trigonal divanadium nitride (P-31m, #162), interstitial B atom, most stable site, B next to 6 V and 1 N, host N displaced off the lattice sites by r²SCAN -> net Bader charge of boron -1.47 e, Bader atomic volume of boron 10.5 Å^3
excess boron atom in a-Ti<sub>35</sub>Al<sub>15</sub>N<sub>50</sub>, in one cell, at the most stable site, with nearby atoms N 1.52, Al 2.17, Ti 2.28, Ti 2.45, Ti 2.56, Ti 2.57, Ti 2.67 Å away by r²SCAN (remark: a most stable site has a host atom moved to another place, and a lower one may have been missed; a learned potential made the glass) -> QTAIM charge on B -0.63 e, estimated partial volume per B atom 4.3 Å^3, Δμ<sub>cell</sub> from adding B -0.57 Bohr magnetons, displacement of the most displaced host atom (N) 1.92 Å
B-for-Ru substitution in amorphous Ru<sub>50</sub>Zr<sub>50</sub>, mean over sites by r²SCAN (remark: a learned potential made the glass) -> Q<sub>B</sub>(B) -0.96 e, volume of the Bader basin of B 13.1 Å^3, atomic magnetic moment of B 0 Bohr magnetons, separation of the boron atom from its closest neighbor 2.16 Å
clean Co(0001), B atom (in B2H5; bonded to 4 H and B) of the adsorbed product of the step B2H6 → H* + B2H5* (B2H6 dissociates at its B-H bond), coverage 1.19 per nm² by r2SCAN on r2SCAN+rVV10 geometries (remark: the product may have lower forms) -> ground-state Bader charge of B 1.77 e, final-state Bader charge of B, including the core-hole charge -0.27 e, number of electrons gained by the adsorbate on core-hole formation from Bader analysis, which overestimates the charge transfer 0.79
B on Ru's site in amorphous Ru70Ta30, mean over sites by r²SCAN (remark: a learned potential made the glass) -> Q<sub>B</sub>(B) -0.47 e, volume of the Bader basin of B 9.0 Å^3, atomic magnetic moment of B 0 Bohr magnetons, separation of the boron atom from its closest neighbor 2.19 Å
B-for-Ta substitution in amorphous Ta<sub>75</sub>Si<sub>25</sub>, mean over sites by r²SCAN (remark: a learned potential made the glass) -> Q<sub>B</sub>(B) -1.32 e, volume of the Bader basin of B 12.9 Å^3, atomic magnetic moment of B 0 Bohr magnetons, separation of the boron atom from its closest neighbor 2.20 Å
AlN(0001), with OH on three in four of the top Al atoms and H2O on the rest, B atom (bonded to 3 Cl, and to O of the surface) of intact adsorbed BCl3, coverage 1.00 per nm² by r2SCAN on r2SCAN+rVV10 geometries (remark: the slab has an unscreened polarization field; the surface is metastable, as it has a lower form; a bond of the surface opens) -> ground-state Bader charge of B 2.14 e, final-state Bader charge of B, including the core-hole charge 1.15 e, number of electrons gained by the adsorbate on core-hole formation from Bader analysis, which overestimates the charge transfer 0.45
h-boron nitride (P6<sub>3</sub>/mmc, #194), Al-for-B substitution next to an O-for-N substitution, at the measured lattice, charge +1 by r²SCAN -> avg. Bader charge (4 B sites, 3.3 Å from defect center) 2.21 e
bare Ta(110), B atom (in B2H4; bonded to 2 H and B, and to 3 Ta of the surface; one of 2 alike) of reacted B2H6 (split into 2 × BH2 (on Ta) and 2 × H (on Ta)), coverage 0.81 per nm² by r2SCAN on r2SCAN+rVV10 geometries (remark: other products may be lower) -> ground-state Bader charge of B 0.33 e, final-state Bader charge of B, including the core-hole charge -1.01 e, number of electrons gained by the adsorbate on core-hole formation from Bader analysis, which overestimates the charge transfer 0.93